Simulation summary

crystal; space group; method; remark; net magnetization [Bohr magnetons per atom]
Na3Co2SiO6; No. 12; r2SCAN; -; 0.1
Sc5Al9Si4; No. 12; PBE; -; 0.0
Mo2O3; No. 167; r2SCAN+U; -; 0.0
GaAl3As4; I-42m; r2SCAN+rVV10; -; 0.0
GdPd4In3; No. 229; r2SCAN; the magnetic order is undecided; 0.9
CsRbBe2V2O8; No. 164; r2SCAN+rVV10; -; 0.0
Y4Ag4O9; No. 8; r2SCAN; -; 0.0
CoMnFeF6; No. 8; r2SCAN+U; -; 0.7
KAsO3; No. 19; r2SCAN; -; 0.0
Be2HCl3; No. 63; r2SCAN+rVV10; -; 0.0
LuO(SH); No. 12; r2SCAN+rVV10; -; 0.0
RbLi4NbO5; No. 2; r2SCAN; -; 0.0
LaAsBr6; No. 143; r2SCAN; -; 0.0
RbAg5Te3; No. 123; r2SCAN+rVV10; -; 0.0
Sr3SiO5; No. 140; r2SCAN; -; 0.0
KHg2InO4; No. 2; r2SCAN; -; 0.0
YPt2Cu3; Imm2; r2SCAN; -; 0.0
NbMnH7; C2/c; r2SCAN; -; 0.0
Ca2O(OH)2; P-3m1; r2SCAN+rVV10; -; 0.0
Li2AuCl3; C2/m; r2SCAN+rVV10; -; 0.0
TiNb2Br6; No. 1; r2SCAN+D4; -; 0.0
CsMo3Se3; P63/m; HSE06; -; 0.0
NiMnS2; No. 160; r2SCAN+rVV10; -; 0.8
BeSnF6; No. 225; r2SCAN+rVV10; -; 0.0